The (100) surface plane of orthorhombic copper(II) niobate (top layer a half layer of Cu, then O, from the bulk band edges) was studied in r²SCAN, where its CBM depth below vacuum equals 5.45 eV.

Within HSE, the (110) surface of ZnBeSe2 (space group Pna21) (ending in BeSe over BeSe, from the bulk band edges) is found to have a CBM depth below vacuum of 2.77 eV.

Within r2SCAN+U, the (001) surface plane of SrTi$_{4}$O$_{8}$ (space group P-1, no. 2) (top layer a half layer of Sr, then 3 O, from the bulk band edges) (remark: The ionisation energy lies outside the usual range, so it may be wrong) is found to have a CBM depth below vacuum of 0.57 eV.

The (010) surface plane of Ca$_{2}$P$_{2}$S$_{6}$ (space group P2$_{1}$/c, no. 14) (top layer a half layer of S, then a half layer of S and CaP, from the bulk band edges) was studied in HSE, where its CBM depth below vacuum equals 2.80 eV.

Within r2SCAN+rVV10, the (010) face of CdKGeAs2 (space group P-1) (Cd termination above 2 As, from the bulk band edges) is found to have a CBM depth below vacuum of 2.91 eV.

The (10-11) surface plane of MnPtF$_{6}$ (space group R-3, no. 148) (top layer a half layer of Mn, then F, from the bulk band edges) was studied in r2SCAN+U, where its CBM depth below vacuum equals 5.70 eV.

Within r²SCAN, the (010) surface plane of pyroxene CaZnGe$_{2}$O$_{6}$ (top layer 2 O, then Ca, from the bulk band edges) is found to have a CBM depth below vacuum of 4.06 eV.

The (001) surface of AgVP2Se6 (space group P1) (ending in Se over 2 Se, from the bulk band edges) was studied in HSE, where its CBM depth below vacuum equals 4.45 eV.

Within HSE, the (101) surface of AgCu2PSe4 (space group I-42m) (ending in half a plane of Ag over Se, from the bulk band edges) is found to have a CBM depth below vacuum of 3.95 eV.

The (100) surface of Rh2S3 (space group Pbcn) (ending in S over Rh, from the bulk band edges) was studied in HSE, where its CBM depth below vacuum equals 4.47 eV.

The (110) surface plane of LuCu$_{2}$O$_{4}$ (space group I4$_{1}$/a, no. 88) (top layer O, then Lu, from the bulk band edges) was studied in HSE, where its CBM depth below vacuum equals 4.83 eV.

Within HSE, the (100) surface of Li2AlO(BO3) (space group P21/c) (ending in O over Li, from the bulk band edges) is found to have a CBM depth below vacuum of 1.30 eV.

The (120) surface plane of Cu$_{2}$MnGeS$_{4}$ (space group Pmn2$_{1}$, no. 31) (top layer CuS, then MnS and S, from the bulk band edges) was studied in r²SCAN, where its CBM depth below vacuum equals 3.98 eV.

Within r2SCAN+rVV10, the (10-12) surface plane of CaMg$_{2}$Sb$_{2}$ (space group P-3m1, no. 164) (top layer a half layer of Ca, then Mg, from the bulk band edges) is found to have a CBM depth below vacuum of 2.45 eV.

The (101) surface plane of C$_{10}$H$_{12}$CdN$_{4}$O$_{4}$ (space group P-1, no. 2) (top layer H, then H (out of CH), CN, C, C$_{2}$ON$_{2}$H$_{3}$ (out of C$_{2}$O$_{2}$N$_{2}$H$_{4}$) and C, from the bulk band edges) was studied in r2SCAN+rVV10, where its CBM depth below vacuum equals 2.59 eV.

Within r²SCAN, the (001) surface plane of AgNi(SO$_{4}$)$_{2}$ (space group P-1, no. 2) (top layer a half layer of Ag, then O, from the bulk band edges) is found to have a CBM depth below vacuum of 6.31 eV.

Within r2SCAN+rVV10, the (10-1) surface of Sr2SnSbAs (space group P21/m) (ending in Sn over Sb, from the bulk band edges) is found to have a CBM depth below vacuum of 3.21 eV.

Within r²SCAN, the (001) surface plane of Ga$_{4}$TiO$_{8}$ (space group C2/m, no. 12) (top layer O, then Ga, from the bulk band edges) is found to have a CBM depth below vacuum of 5.55 eV.

Within r²SCAN, the (010) surface plane of titanium(IV) carbonate (space group P2$_{1}$/c, no. 14) (top layer 2 O, then C, from the bulk band edges) is found to have a CBM depth below vacuum of 6.39 eV.

The (010) surface plane of double perovskite Ca$_{2}$AlTaO$_{6}$ (top layer 2 O, then Ca, from the bulk band edges) was studied in r²SCAN, where its CBM depth below vacuum equals 2.41 eV.

The (100) surface plane of CuInSnSe$_{4}$ (space group I-4, no. 82) (top layer Se, then a half layer of Se and CuInSn, from the bulk band edges) was studied in HSE, where its CBM depth below vacuum equals 5.05 eV.

The (010) surface plane of yttrium metaborate (space group Ibam, no. 72) (top layer B, then O, from the bulk band edges) was studied in HSE, where its CBM depth below vacuum equals 1.64 eV.

The (010) surface of Ba4MgSi2N6 (space group Fddd) (ending in N over Ba4MgSi2N4, from the bulk band edges) was studied in r²SCAN, where its CBM depth below vacuum equals 0.84 eV.

Within r²SCAN, the (10-10) surface plane of lithium niobite (space group P6$_{3}$/mmc, no. 194) (top layer Nb (out of NbO$_{2}$), then 2 O (out of NbO$_{2}$) and 2 Li, from the bulk band edges) is found to have a CBM depth below vacuum of 1.70 eV.

The (210) surface of rock-salt PbTe (space group Fm-3m) (ending in PbTe over PbTe, from the bulk band edges) was studied in HSE, where its CBM depth below vacuum equals 3.68 eV. In the lab, PbTe (cubic, Fm-3m) shows an electron affinity of 4.6 eV (298 K).

The (11-20) surface of La3CuSnS7 (space group P63) (ending in La over La and 2 S, from the bulk band edges) was studied in r²SCAN, where its CBM depth below vacuum equals 2.07 eV.

The (101) surface plane of ordered In$_{0.75}$Al$_{0.25}$Sb (space group I-42m, no. 121) (top layer a half layer of Sb, then In, from the bulk band edges) was studied in HSE, where its CBM depth below vacuum equals 3.72 eV.

The (110) surface plane of Cu$_{2}$Ga$_{2}$TeSe$_{3}$ (space group C2, no. 5) (top layer Se, then Ga and Se, from the bulk band edges) was studied in HSE, where its CBM depth below vacuum equals 4.31 eV.

Within HSE, the (001) surface of SnIr2S5 (space group P2/m) (ending in S over Sn, from the bulk band edges) is found to have a CBM depth below vacuum of 4.93 eV.

The (010) surface plane of RuP$_{2}$O$_{7}$ (space group P-1, no. 2) (top layer O, then O, from the bulk band edges) was studied in r²SCAN, where its CBM depth below vacuum equals 8.08 eV.

Within r2SCAN+rVV10, the (100) surface plane of SrHgGeSe$_{4}$ (space group Ama2, no. 40) (top layer a half layer of Sr, then Se, from the bulk band edges) is found to have a CBM depth below vacuum of 3.18 eV.

The (010) surface plane of Ba$_{2}$BiAlS$_{5}$ (space group Cmc2$_{1}$, no. 36) (top layer S, then S, from the bulk band edges) was studied in r2SCAN+rVV10, where its CBM depth below vacuum equals 4.01 eV.